First-principles data

TPSS predicts that ordered Sn0.3Ge0.6Si0.1 (space group No. 160) (-0.5% (0001) biaxial strain) has an electronic density of states near the Fermi level (within about 0.2 eV) of 0.042 states/eV per atom.
PBE+D2 gives B1-MoN (space group Fm-3m) an electronic density of states near the Fermi level (within about 0.2 eV) of 0.840 states/eV per atom, an average v_F of 6.040 10⁵ m/s and a ΔE relative to P63mc of 389.7 meV/atom.